## LaAgOS (P4/nmm), temperature: 900, bands: hse06, carriers: holes, doping: 19
perturbation theory (r2SCAN) results
AMSET input high-frequency relative permittivity: 6.2

## KSb2Se4 (P-1)
perturbation theory (r2SCAN) results
AMSET input high-frequency relative permittivity: 9.7

## Mg5Se4S (Cmc21), temperature: 900, bands: hse06, carriers: electrons, doping: 19
perturbation theory (r2SCAN) results
AMSET input high-frequency relative permittivity: 4.2

## NbGaI8 (C2/m, no. 12), temperature: 600, bands: hse06, carriers: holes, doping: 19
perturbation theory (r2SCAN+U) results
AMSET input high-frequency relative permittivity: 4.9

## SbSiTe3 (R-3, no. 148), temperature: 300, bands: hse06, carriers: holes, doping: 19
perturbation theory (r2SCAN) results
AMSET input high-frequency relative permittivity: 15.6

## Cu2SiS3 (Cmc21)
perturbation theory (r2SCAN) results
AMSET input high-frequency relative permittivity: 7.9

## SnBe2GeP4 (I-4, no. 82)
perturbation theory (r2SCAN) results
AMSET input high-frequency relative permittivity: 9.7

## IrSbTe (P2_13, no. 198), temperature: 600, bands: hse06, carriers: holes, doping: 19
perturbation theory (r2SCAN) results
AMSET input high-frequency relative permittivity: 17.8

## ZnSeO3·H2O (P2_1/c, no. 14)
perturbation theory (r2SCAN) results
AMSET input high-frequency relative permittivity: 3.0

## AlS (R3m, no. 160)
perturbation theory (r2SCAN) results
AMSET input high-frequency relative permittivity: 5.1

## SnMg2GeN4 (Pc, no. 7), temperature: 300, bands: hse06, carriers: electrons, doping: 19
perturbation theory (r2SCAN) results
AMSET input high-frequency relative permittivity: 5.1

## CdHgTe2 (P-4m2, no. 115)
perturbation theory (r2SCAN) results
AMSET input high-frequency relative permittivity: 10.7